According to harmonic transition-state theory on optB88-vdW//rev-vdW-DF2, the reaction hfac* + H2O2* → Hhfac* + OOH* on Ir(111) (Hhfac: hexafluoroacetylacetone (enol), hfac: hexafluoroacetylacetonate) (remark: the same calculation in rev-vdW-DF2 missed its lab check on barriers; a lower minimum lies just before the saddle) has a log₁₀(k1/s⁻¹), forward step, per site with θ = 1 for each adsorbed reactant, T = 200 °C of 13.0, a log₁₀(k1/s⁻¹), forward step, per site with θ = 1 for each adsorbed reactant, T = 300 °C of 13.1 and a log₁₀(k1/s⁻¹), forward step, per site with θ = 1 for each adsorbed reactant, T = 400 °C of 13.1. At the harmonic transition-state theory on optB88-vdW//rev-vdW-DF2 level, cleavage of iodine from surface-bound SiHI3, with SiHI2 and I both staying adsorbed, on Mo3Si(110) terminated by silicon (remark: the same calculation in rev-vdW-DF2 missed its lab check on barriers; it probably has a faster way to split) shows a log10 k_fwd (s⁻¹) at 200 °C of 9.1, a log10 k_fwd (s⁻¹) at 300 °C of 9.7, a log10 k_fwd (s⁻¹) at 400 °C of 10.1, a lg(k_rev/s⁻¹) at 300 °C, site-normalised, unit coverages of 5.7 and a log10 of the reactive uptake coefficient per gas-surface collision at T = 300 °C of 0.0. According to harmonic transition-state theory on rev-vdW-DF2, the reaction Al(CH3)2I* → Al(CH3)I* + CH3* on Cu(111) (remark: this method missed its lab check on barriers) has a log10 k_fwd (s⁻¹) at 200 °C of 5.3, a log10 k_fwd (s⁻¹) at 300 °C of 6.4, a log10 k_fwd (s⁻¹) at 400 °C of 7.3 and a log10 of the reactive uptake coefficient per gas-surface collision at T = 300 °C of 0.0. According to harmonic transition-state theory on RPBE//rev-vdW-DF2, the reaction AlH(CH3)I* → AlHI* + CH3* on Al-terminated γ-TiAl(110) has a log10 k_fwd (s⁻¹) at 200 °C of 8.2, a log10 k_fwd (s⁻¹) at 300 °C of 8.9, a log10 k_fwd (s⁻¹) at 400 °C of 9.4, a lg(k_rev/s⁻¹) at 300 °C, site-normalised, unit coverages of 10.7 and a log10 of the reactive uptake coefficient per gas-surface collision at T = 300 °C of 0.0. According to harmonic transition-state theory on r2SCAN+rVV10//rev-vdW-DF2, the reaction H2* → 2 H* on Ru/Si-terminated CsCl-type RuSi(110) (remark: the same calculation in rev-vdW-DF2 missed its lab check on barriers) has a log10 k_fwd (s⁻¹) at 200 °C of 12.7, a log10 k_fwd (s⁻¹) at 300 °C of 12.8, a log10 k_fwd (s⁻¹) at 400 °C of 12.8, a lg(k_rev/s⁻¹) at 300 °C, site-normalised, unit coverages of 11.5 and a log10 of the reactive uptake coefficient per gas-surface collision at T = 300 °C of 0.0. At the harmonic transition-state theory on optB88-vdW//rev-vdW-DF2 level, the reaction CoCl2* + Si* → CoCl* + SiCl* on Co/Si-terminated CoSi(100) (remark: the same calculation in rev-vdW-DF2 missed its lab check on barriers; the saddle is only one stage's, and another may be higher; the barrier may be too low, as DFT didn't follow the whole path; DFT didn't follow the whole path) shows a log₁₀(k1/s⁻¹), forward step, per site with θ = 1 for each adsorbed reactant, T = 200 °C of 9.1, a log₁₀(k1/s⁻¹), forward step, per site with θ = 1 for each adsorbed reactant, T = 300 °C of 9.9 and a log₁₀(k1/s⁻¹), forward step, per site with θ = 1 for each adsorbed reactant, T = 400 °C of 10.5. At the harmonic transition-state theory on RPBE//rev-vdW-DF2 level, the reaction Al(CH3)2* + RhCl(CO)2* → Al(CH3)2Cl* + Rh(CO)2* on Rh(211) (remark: the barrier may be far too high, as the path may not begin at the reactant's lowest pose; only an estimate, as no saddle converged; further bonds break past the saddle) shows a log₁₀(k1/s⁻¹), forward step, per site with θ = 1 for each adsorbed reactant, T = 200 °C of 0.5, a log₁₀(k1/s⁻¹), forward step, per site with θ = 1 for each adsorbed reactant, T = 300 °C of 2.8, a log₁₀(k1/s⁻¹), forward step, per site with θ = 1 for each adsorbed reactant, T = 400 °C of 4.5 and a lg(k_rev/s⁻¹) at 300 °C, site-normalised, unit coverages of -1.8. At the harmonic transition-state theory on r2SCAN+rVV10//rev-vdW-DF2 level, the elementary step MoO(NH3)(OH)* → MoO(NH3)* + OH* on the Mo/N termination of β-Mo2N(001) (remark: the same calculation in rev-vdW-DF2 missed its lab check on barriers) shows a log10 k_fwd (s⁻¹) at 200 °C of 1.4, a log10 k_fwd (s⁻¹) at 300 °C of 3.3, a log10 k_fwd (s⁻¹) at 400 °C of 4.7 and a lg(k_rev/s⁻¹) at 300 °C, site-normalised, unit coverages of 12.9.